DFT results

| Compound | Space group | Case | Method | Remark | Result |
|---|---|---|---|---|---|
| BF₃ on θ-TaN(0001) carrying a complete NH overlayer in the lattice sites of the next N layer | - | coverage 1.12 per nm², intact | r²SCAN+rVV10 | an idealized termination; a bond of the surface opens | slab deformation energy 1.46 eV; adsorbate deformation energy 2.44 eV; interaction energy of the deformed adsorbate and surface -4.84 eV; non-local dispersion part of the adsorption energy -0.28 eV; adsorption-induced change in zero-point energy 0.02 eV; maximum harmonic frequency of the adsorbate 1040 cm^-1 |
| zinc-blende InP | F-43m | interstitial H, charge +1, C3v symmetry, local vibrational mode: the 2nd highest of 4 found about its light atoms, a bend or wag of H across its bond to P, 2-fold degenerate | RPBE at r²SCAN's lattice | further local modes may be missing | harmonic mode frequency ω (64-site supercell, Brillouin zone sampled at one point) 425 cm^-1 |